Calculated properties

HSE06 run on trigonal Ba3 Nb2 O9 Sr1 (space group No. 164) finished: calculated largest gap near EF = 4.411 eV, calculated energy gap between occupied and unoccupied states = 4.411 eV
PBEsol run on monoclinic Al1 Sb1 Te3 (space group No. 11), (010) face, 6.1 Å film finished: ionization energy = 5.31 eV
PET-MAD-S 1.6+D3(BJ) (machine-learned potential) run on CsKS (space group P4/nmm) finished: enthalpy of formation = -1.35 eV per atom
PET-OMat-S (machine-learned potential) run on cubic P1 Pt1 S1 (space group No. 198) finished: enthalpy of formation = -0.45 eV per atom
HSE06+D3 run on monoclinic Pt1 S6 Sn2 (space group No. 12), two-dimensional (2D) nanosheet, 1 layer finished: cleavage energy = 0.24 J m⁻²
rev-vdW-DF2 run on orthorhombic Bi4 Ni3 Pd1 Zr4 (space group No. 42) finished: electronic density of states near the Fermi level (within about 0.4 eV) = 0.714 states/eV per atom
r2SCAN run on orthorhombic Fe1 Si1 Ti1 (space group No. 62), (010) face, 3.9 Å film finished: electronic density of states near the Fermi level (within about 0.2 eV) = 0.797 states/eV per atom
PET-OMat-S (machine-learned potential) run on IrO2 (space group P42/mnm), Be substituting for Ir, 1 in 8 finished: energy of substitution = -2.43 eV
r2SCAN run on monoclinic Co1 O4 V1 (space group No. 12) finished: mean atomic volume = 10.5 Å³ per atom
N12 run on monoclinic As3 Ga5 In1 Sb3 (space group No. 8), Hg_Ga (site 4 of 5), 5% Hg finished: calculated energy gap between occupied and unoccupied states = 0.000 eV
HISS run on tetragonal In2 Ta1 Ti5 (space group No. 139) finished: mean atomic volume = 17.9 Å³ per atom
MN12-L run on body-centered cubic Ag finished: optical reflectance for 589 nm light = 95.47 %, refractive index at a wavelength of 589 nm = 0.110, refractive index at a wavelength of 193 nm = 1.122, optical extinction coefficient at a wavelength of 193 nm = 1.073; vs expt.: Ag (Fm-3m): refractive index 10.7 (at 10000 nm)
PBEsol run on tetragonal C1 Hf2 In2 Ti4 (space group No. 139), (101) face, 14.7 Å film finished: work function = 4.34 eV
MS-B86bl run on monoclinic Cu2 H2 Na1 O10 Se2 (space group No. 12) finished: largest atomic spin magnetic moment = 0.345 Bohr magnetons
r2SCAN run on orthorhombic Ag1 Ca2 N1 (space group No. 63) finished: enthalpy of formation = -0.71 eV per atom
PBEsol run on orthorhombic Ru6 Sc5 Ti1 (space group No. 65), neutral Ru_Sc (site 3 of 3), 36-atom cell finished: electronic density of states near the Fermi level (within about 0.4 eV) = 0.741 states/eV per atom
PET-OMAD-S (machine-learned potential) run on Y3RhAlIn2Ge2 (space group Ama2) finished: GH = 49.44 GPa, isotropic Young's modulus in the Voigt–Reuss–Hill (VRH) scheme = 124.1 GPa, largest normal-mode wavenumber at the simulation cell's Brillouin-zone center = 273.4 1/cm, excess enthalpy over a mechanical mixture of P-62m Y3RhAl3Ge2 and P-62m Y3RhIn3Ge2 = 4.040 meV atom⁻¹, Poisson's ratio (Voigt–Reuss–Hill average) = 0.255, longitudinal sound speed in the polycrystalline material = 4.668 km s⁻¹
HSE06 run on trigonal Ca1 Cl6 Sb1 Tl1 (space group No. 149), (11-20) face, 7.0 Å film finished: surface energy γ = 0.13 J m⁻²
PBEsol run on tetragonal B2 C1 Ni2 Yb1 (space group No. 139), P_C, 1 in 5 finished: energy of substitution = 1.02 eV
r2SCAN run on monoclinic C1 Ge1 Si1 (space group No. 8) finished: length of lattice vector a = 11.36 Å, unit cell dimension b = 3.365 Å, c lattice constant = 4.927 Å, volumetric mass density = 4.394 g cm⁻³, average nearest-neighbor distance ⟨dNN⟩ = 1.853 Å, β (conventional cell) = 115.2 deg
PBEsol run on rocksalt YN (space group No. 225), As_N, 1 in 27 finished: energy of substitution = 3.17 eV
PBEsol run on rhombohedral As2 Ba1 Cu4 (space group No. 166), neutral V_As, 28-atom cell finished: electronic density of states near the Fermi level (within about 0.4 eV) = 0.333 states/eV per atom
LDA run on cubic Hg3 Pb1 Te4 (space group No. 215), Bi_Pb, 1 in 4 (remark: doubtful) finished: energy of substitution = 0.50 eV
r²SCAN+SOC run on orthorhombic Au4 Si1 (space group No. 20), (110) face, 14.0 Å film finished: work function = 5.04 eV
PBEsol run on tetragonal Al2 Mn1 Ti1 (space group No. 123) finished: enthalpy of formation = -0.32 eV per atom
HSE06 run on hexagonal Ag1 Ge1 Sc1 (space group No. 187), (11-20) face, 6.5 Å film finished: electronic density of states near the Fermi level (within about 0.2 eV) = 0.378 states/eV per atom
mBEEF run on monoclinic Al6 As1 Sb5 (space group No. 5), (100) face, 12.9 Å film (remark: doubtful: it includes the strain energy of another functional's geometry) finished: surface energy γ = 0.67 J m⁻²
PBEsol run on monoclinic I5 In2 Tl3 (space group No. 12), Pb_In, 1 in 6 finished: calculated largest gap near EF = 1.220 eV, calculated energy gap between occupied and unoccupied states = 0.000 eV
PBEsol run on orthorhombic Be1 Cd1 Se2 (space group No. 26) finished: calculated smallest direct gap = 1.506 eV
PBEsol run on TiCrAl6 (space group P4/mmm), neutral Al-on-Ti antisite, 32-atom cell, from the pure elements finished: energy of formation = 2.58 eV
LDA run on tetragonal Ge1 Si7 (space group No. 115), neutral Ge_Si (site 1 of 4), 64-atom cell finished: calculated largest gap near EF = 0.513 eV, calculated energy gap between occupied and unoccupied states = 0.513 eV
LDA run on trigonal Bi1 F6 Hg1 Na1 (space group No. 143), neutral H_i, 27-atom cell, from the pure elements (remark: doubtful: it includes the strain energy of another functional's geometry) finished: energy of formation = 0.18 eV